Calculated properties

| crystal | symmetry | case | method | remark | result |
|---|---|---|---|---|---|
| AgBa4SbTe2 | P4/mmm | - | r2SCAN+rVV10 | - | ΔE_f -1.37 eV atom⁻¹ |
| I2LuO2Pr | P4mm | - | HSE06 hybrid DFT | 4f levels left out | calculated minimum direct band gap 4.38 eV; calculated band-gap energy (incl. SOC) 4.01 eV |
| BaPtBi intermetallic | F-43m | (210) slab | r2SCAN+rVV10 | perhaps lowered by a distortion | surface energy per unit area 0.32 J m⁻² |
| AlLiSe3SiTe | P1 | - | r2SCAN+rVV10 | - | crystal density 3.97 g/cm3; formation energy with respect to competing phases 37 meV atom⁻¹; cohesive energy per atom 3.77 eV atom⁻¹ |
| gadolinium yttrium oxide (Gd3YO6) | R-3 | - | r2SCAN meta-GGA | - | ΔE_f -3.74 eV atom⁻¹ |
| wurtzite BeTe | P63mc | (11-20) surface, sites: 1 | RPA, on RPBE's structures | - | ΔE_ads of CO at the RPA level -0.40 eV |
| ReAu5Bi6Sb6 | P-3 | (10-12) surface | r2SCAN meta-GGA | - | surface energy per unit area 0.52 J m⁻² |
| AgF2H(213) slab | I4/mcm | - | r2SCAN meta-GGA | - | surface energy per unit area 0.35 J m⁻² |
| H4N7ORe3W | Pm | - | r2SCAN+rVV10 | - | ΔE_f -0.51 eV atom⁻¹ |
| Ba3Lu2Cu2O5Te2 | I4/mmm | - | SCAN | - | calculated minimum direct band gap 1.22 eV |
| Ti4MoSe4 | I4/m | - | r2SCAN meta-GGA | - | ΔE_f -1.12 eV atom⁻¹ |
| V2WSi | P42/mmc | - | r2SCAN meta-GGA | - | K_0 239 GPa |
| Y2Pd intermetallic | I4/mmm | (105) slab | r2SCAN meta-GGA | - | surface energy per unit area 1.03 J m⁻² |
| bismuth platinum oxide (Bi2PtO4) | P4/ncc | - | r2SCAN meta-GGA | - | calculated energy band gap 0.00 eV |
| zinc beryllium aluminum oxide (Zn3BeAl8O16) | P-4m2 | - | a search for surface states (r2SCAN) | may differ on a face or cut of like energy | calculated E_g(surface, semilocal) 4.36 eV |
| C16 NiZr2(211) slab | - | spin polarization neglected | r2SCAN meta-GGA | - | electron work function 3.91 eV |
| Sr3Sn2O7 | Cmc21 | carriers: electrons | HSE06 with spin-orbit coupling where it matters, over all directions | - | electron effective mass m* 0.40 m_0 |
| C4Hf4NW | I4/m | face: (0 0 1) | r2SCAN+rVV10 | - | area fraction of {001} facets in the Wulff shape 34 % |
| Hf3N2 | R3m | - | r2SCAN meta-GGA | - | K_0 212 GPa |
| KSc3S5 | Pnma | - | r2SCAN meta-GGA | - | crystal density 2.68 g/cm3; formation energy with respect to competing phases -20 meV atom⁻¹; cohesive energy per atom 5.22 eV atom⁻¹ |
| P2SiZn | Pca2_1 | temperature: 300, carriers: electrons, doping: 19 | r2SCAN's bands with HSE06's correction to the gap (without spin-orbit coupling) | - | calculated energy gap E_g of the underlying band structure 2.17 eV |
| C4Hf3N4TaZr4 | R-3m | - | r2SCAN meta-GGA | - | net magnetization 0.00 Bohr magnetons per atom |
| cadmium gallium phosphide (Cd7GaP16) | P1 | - | r2SCANh | - | ΔE_f -0.18 eV atom⁻¹ |
| Mn5Co24 intermetallic | I-43m | (100) slab | r2SCAN meta-GGA | - | surface energy per unit area 2.41 J m⁻² |